Simulation summary

free-standing (-101) slab of monoclinic (P21/c) ZrO<sub>2</sub> with 8 cation layers, F substituted for O at 2 F per O, 3 O replaced per 35 Å² on each face by r²SCAN+rVV10 (remark: not checked against measurements) → ECoN in cation layer 1 from the surface (mean of both sides) 5.7, ECoN in cation layer 2 from the surface (mean of both sides) 7.2, ECoN in cation layer 3 from the surface (mean of both sides) 6.7, ECoN in cation layer 4 from the surface (mean of both sides) 6.8
isolated slab with 2 metal-atom layers built from bulk P42/nmc Hf<sub>0.5</sub>Zr<sub>0.5</sub>O<sub>2</sub> in the (101) orientation, 3.6 x 3.6 x 5.2 Å reference cell for hkl, interleaved Hf and Zr planes, uncovered surfaces by r²SCAN+rVV10 (remark: not checked against measurements) → effective coordination number (ECoN) of cation layer 1 from the higher-vacuum-level surface 6.4, effective coordination number (ECoN) of cation layer 2 from the higher-vacuum-level surface 6.4
isolated slab with 3 metal-atom layers built from bulk ferroelectric Pca21 HfO<sub>2</sub> in the (011) orientation, polar along c, both faces bare and identified by their as-cleaved polarity by r²SCAN+rVV10 (remark: not checked against measurements; the film left that phase as it relaxed, and what it became depends on the search) → effective coordination number CN_eff for cation plane 1, starting from the surface with positive polarization charge 4.7, effective coordination number CN_eff for cation plane 2, starting from the surface with positive polarization charge 5.4, effective coordination number CN_eff for cation plane 3, starting from the surface with positive polarization charge 4.9